First-principles data

In3BiPt (space group Cm) by r2SCAN+SOC → density of states within about 0.4 eV of the Fermi level 0.409 states/eV per atom